crystal; space group; case; method; remark; result
amorphous InGaZnO4; -; "O atom (bonded to 1 In, 1 Ga and 1 Zn; 3.26 Å from the defect) at interstitial H (charge +1; as a hydroxyl; nearest metals Zn at 2.3 Å, Zn at 2.5 Å, In at 2.5 Å, In at 2.6 Å and In at 2.8 Å)"; HSE06 on r²SCAN geometries; "such values missed their lab check; a learned potential made the glass"; ¹⁷O quadrupole coupling constant (C_Q) 5.04 MHz
defect complex of an O vacancy and 2 N substituted for 2 adjoining O in the vicinity of the a-SiO2–a-InGaZnO4 interface (structural model 2); -; 1.3 Å into the a-InGaZnO4 from interface 2; HSE06; "one site in one model; shallow levels aren't counted; a nearby site is lower; a lower state of another sort isn't counted; the defect moves or rebonds away from this site; includes a wider rearrangement of the stack"; "stable defect charge at E_F − E_V = 0, with E_V that of a-InGaZnO4 4 e; defect charge state with the Fermi level at the conduction band edge of amorphous InGaZnO4 0.00 e"
a shorted capacitor of polar (Pca21) Hf0.5Zr0.5O2 (001) between W(110) electrodes; -; 8 cation planes thick, ordered alloy, bcc W strained to fit the film, abrupt single-domain model, polarization counted from cubic fluorite, with 1/2 O added and 1/2 H added for each outermost cation at its top interface, polarized toward the top interface; TASK on r²SCAN+rVV10 geometries; not checked against measurements; shift in the top-electrode electron injection barrier, referenced to the stoichiometric interface -0.31 eV
isolated TiO2(100) slab of 5 cation planes built from the α-PbO2-like Pbcn phase; -; 4.5 x 5.5 x 4.9 Å reference cell for hkl, uncovered surfaces; one-shot HSE06 on r²SCAN+rVV10 orbitals and geometries; "not checked against measurements; one-shot gaps come out too wide in this compound; the k-mesh can miss a band edge"; mean electron affinity χ of the two faces, referenced to the bulk conduction band minimum 4.27 eV
gaseous TaCl2(OH); -; name: dichloro(hydroxo)tantalum; ωB97M-V without VV10//ωB97X-D3(BJ); "not checked against measurements; a ground state's spin is unsure; spin-contaminated"; isotropic static electronic polarizability 11.9 Å3
amorphous indium gallium zinc oxide with an atomic ratio of In:Ga:Zn = 1:3:6; -; "Zn atom (bonded to 4 O; 3.71 Å from the defect) at an O vacancy (charge 0; the missing O was bonded to 4 Zn; nearest metals Zn at 1.6 Å, Zn at 1.7 Å, Zn at 1.8 Å, Zn at 1.9 Å and Zn at 2.7 Å)"; HSE06 on r²SCAN geometries; "such values missed their lab check; a learned potential made the glass"; C_Q (e²qQ/h) of ⁶⁷Zn 26.4 MHz
bare 2×1-reconstructed diamond(100), dimers symmetric, following hydrogen adsorption to 11.9 × 10¹⁴ cm⁻²; -; removal of one surface atom as CH2(g), cell area 1.01 nm²; HSE06//r²SCAN+rVV10; "not checked against measurements; an upper bound; r2SCAN+rVV10's magnetism here may be an artefact"; lowest removal energy found among the sites, with any ligands supplied by the surface 10.28 eV
cubic indium(III) arsenide; F-43m; thallium on an indium site at an antiphase domain boundary lying on (110), with an in-plane translation away from the ideal structure, q = 0; r2SCAN; not checked against measurements; E_seg at the site nearest the fault plane, negative for binding -0.257 eV
one Ti atom on unsupported monolayer h-BN with one missing B atom; -; where the adatom comes to rest; r²SCAN+rVV10; -; "q_Bader(Ti) 1.58 e; Hirshfeld atomic spin moment, Ti 0.96 μ_B; net magnetic moment (spin) 1 μ_B; distance of closest approach between Ti and N atoms 1.86 Å"
layered hexagonal (held flat) GaN with Y on 33.3% of the cation sites; -; clamped to the wurtzite phase's (0001) plane at -1% biaxial strain, one quasi-random Ga32Y16N48 cell; HSE06 on r²SCAN+rVV10 geometries; not checked against measurements; ΔE relative to the wurtzite film 363.5 meV per formula unit
tetragonal dimolybdenum nitride; I4_1/amd; vacancy-mediated migration of Cu, Mo-site substitutional–vacancy pair, vacancy also on the Mo site; PBEsol on r²SCAN geometries; "not checked against measurements; the host's order may not be its lowest; the perfect host can distort, which makes this less sure; may not be converged with the cell's size"; solute–vacancy binding enthalpy at 0 K (positive when the pair is bound) -0.04 eV
bare molybdenum(110); -; "reaction C4H10O3P* + H2O → BuPO3H2 + OH* at a full inhibitor layer of butylphosphonic acid (bound by BuPO3H2 → PC4H10O3* + ½ H2; 5.9 per nm²), cell footprint 1.54 nm², gas pressure set to 10 Pa"; transition-state theory on r²SCAN+rVV10; "this method missed its lab check on layers' densities and losses; a higher saddle may lie on the way"; "log10 of the reverse rate constant in s⁻¹ at 250 °C 12.5; log10 γ (γ = reaction probability per collision) at 250 °C -9.9"